Computed values

Crystal & Symmetry & Method & Remark & ΔE_f [eV/atom] \\
\hline
Cu₄AgAl₅ & P4/mmm, No. 123 & r2SCAN meta-GGA & - & -0.13 \\
Ti₄CuAl & P4/mmm, No. 123 & vdW-DF3-opt1 & doubtful: it includes the strain energy of another functional's geometry & -0.19 \\
Pb₅SnTe₆ & C2/m, No. 12 & DFT (PBEsol) & - & -0.35 \\
SnTe₂ & P6₃mc, No. 186 & rev-vdW-DF2 & - & -0.12 \\
Nb₃MoN₂ & P3m1, No. 156 & PET-MAD-S 1.6 (machine-learned potential) & - & -0.73 \\
SnWSSe₃ & Pm, No. 6 & r2SCAN-L & doubtful: it includes the strain energy of another functional's geometry & -0.37 \\
Ag₂InAsS₄ & Ama2, No. 40 & PET-MAD-S 1.6 (machine-learned potential) & - & -0.31 \\
Al2SbBi & P-4m2 & DFT (PBEsol) & - & 0.00 \\